Calculated properties

* zirconium lead telluride (Zr5Pb3Te) (space group P63/mcm, #193), substitutional hafnium impurity at the zirconium site (Hf_Zr) (8-fold site), 1 of 20 replaced: PBEsol energy of substitution 0.4 eV
* Al2CO (space group I-42d), N substituting for O, 1 in 8: HSE06 (remark: doubtful: it includes the strain energy of another functional's geometry) energy of substitution 4.4 eV
* delafossite ScCuO2 (space group R-3m, #166), substitutional rhodium impurity at the scandium site (Rh_Sc), 1 of 7 replaced: HSE06 energy of substitution 7.1 eV
* Ca5Al4 (space group C2/m), Si substituting for Al (next to 1 Al), 1 in 16: HSE06 energy of substitution -0.8 eV
* MoNiAl10 (space group R-3), Li substituting for Ni, 1 in 4: r2SCAN+rVV10 energy of substitution 0.3 eV
* RbCrCl3 (space group C2/c), Fe substituting for Cr (site 2 of 2), 1 in 8: PBEsol (remark: not the ground state) energy of substitution 0.5 eV
* SbS2 (space group C2/m, #12), substitutional tin impurity at the antimony site (Sn_Sb) (site 2 of 2), 1 of 12 replaced: optB88-vdW (remark: doubtful: it includes the strain energy of another functional's geometry) energy of substitution 0.0 eV
* copper iridium sulfide (CuIrS2) (space group P21/m, #11), substitutional titanium impurity at the iridium site (Ti_Ir), 1 of 8 replaced: r2SCAN+D3(BJ)-ATM energy of substitution -2.3 eV